Simulation summary

Zn4TeSe3 [P-43m, cubic] | r2SCAN+rVV10 | gap slope with pressure: 43.7 meV/GPa | theoretical gap slope with log volume: -2.76 eV | theoretical least direct gap slope with log volume: -2.76 eV | hydrostatic bulk modulus: 63.1 GPa
Rb2UO2I4 [C2/m, monoclinic] | HSE06 | theoretical band gap: 2.47 eV